## Rb2PtS2 (Immm)
SevenNet-l3i5 (machine-learned potential) results
formation energy from the elements: -0.92 eV atom⁻¹

## MgZn4 (I4/m, no. 87)
LDA results
density of states within about 0.2 eV of the Fermi energy: 0.317 states/eV per atom

## Ti3VC2Si2 (Pm, no. 6)
AM05 results
remark: doubtful: it includes the strain energy of another functional's geometry
formation energy from the elements: -0.74 eV atom⁻¹

## CsBrF2 (P63/mmc, no. 194)
PBEsol results
average high-frequency dielectric constant: 2.204
static refractive index n(0) averaged over directions: 1.485
refractive index difference ne − no: 0.181

## Li2ZnSnSe2Te2 (C2, no. 5)
r2SCAN+rVV10 results
formation energy from the elements: -0.77 eV atom⁻¹

## hexagonal close-packed Ti, +2% strain applied along the [0001] axis
PBEsol results
mean transverse normal strain: -0.604 %

## Ni3In2Ge (P6/mmm, no. 191), -2.4% equibiaxial strain in (11-20)
r2SCAN results
mean atomic volume: 15.7 Å3/atom

## Ti3InN2 (P63/mmc, no. 194)
SevenNet-l3i5 (machine-learned potential) results
minimum optical phonon frequency ω_min at the Γ point (imaginary modes negative): 49.14 cm-1

## MgGeN2 (R-3m, no. 166), +1.5% equibiaxial strain in (10-10)
PBEsol results
mean atomic volume: 9.7 Å3/atom

## Nb3CO2 (Amm2)
r2SCAN results
density of states within about 0.4 eV of the Fermi energy: 0.381 states/eV per atom
frequency of the highest optical mode at Γ in the computed cell: 701.0 cm-1

## Ta2Ni3Rh (R-3m)
PBEsol results
formation energy from the elements: -0.30 eV atom⁻¹

## Sc2PtGa3 (P3m1, no. 156)
r2SCAN results
remark: without LO-TO splitting
maximum zone-center phonon frequency (no LO-TO splitting): 241 cm-1

## Ba2ScHfO6 (Fm-3m)
PET-OMAD-S (machine-learned potential) results
mean atomic volume: 14.3 Å3/atom

## MgSe (P42/mnm, no. 136), -0.8% equibiaxial strain in (100)
r2SCAN+D3(BJ) results
static dielectric constant: 6.4

## MgLu3O (Pm-3m)
PBEsol results
formation energy from the elements: -1.17 eV atom⁻¹

## BaLu2ZnSe5 (I4/mcm, no. 140)
PET-MAD-S 1.6 (machine-learned potential) results
formation energy from the elements: -1.80 eV atom⁻¹

## Sc4HfCu (P4/mmm, no. 123)
HISS results
calculated band gap: 0.00 eV

## ZrIrCoAl (F-43m, no. 216)
PET-OMat-S (machine-learned potential) results
remark: without LO-TO splitting
maximum zone-center phonon frequency (no LO-TO splitting): 272 cm-1

## NaCa2AsO (P4/mmm, no. 123)
PET-OMAD-S+D3(BJ) (machine-learned potential) results
minimum optical phonon frequency ω_min at the Γ point (imaginary modes negative): 107.9 cm-1

## Mg3Sc4Rh (P4/mmm, no. 123)
PBEsol results
remark: doubtful
maximum site-projected spin moment: 0.049 μB

## V5Ni (Cmmm, no. 65)
PBEsol+DMFT results
largest persistent d-electron local moment in the paramagnet: 0.297 μB
max. d-shell μ_inst: 1.938 μB
quasi-particle mass in units of the bare band mass: 1.333

## FrRbAg2Te2 (P-3m1)
HISS results
remark: without LO-TO splitting
maximum zone-center phonon frequency (no LO-TO splitting): 132 cm-1

## CuAg7P4 (P-43m)
PET-MAD-S 1.6 (machine-learned potential) results
shear sound speed (polycrystalline): 1.830 km/s
elastic Debye temperature θD: 234.4 K

## Li5Ni (P-62m, no. 189)
MACE-MPA-0 (machine-learned potential) results
formation energy from the elements: 0.07 eV atom⁻¹